First-principles data

With r2SCAN, we obtain for an O atom (bonded to 3 In and 1 Ga; 3.28 Å from the defect) at an O vacancy holding two H (charge +2; as one H on metal and a hydroxyl; the missing O was bonded to 1 In and 2 Ga; nearest metals Ga at 1.8 Å, Ga at 1.9 Å, In at 2.4 Å, Ga at 3.4 Å and In at 3.8 Å) in amorphous In-Ga oxide (In:Ga = 1:1) (remark: such values missed their lab check; a learned potential made the glass) a ¹⁷O quadrupolar coupling constant C_Q of 2.19 MHz and a ηQ of 0.57.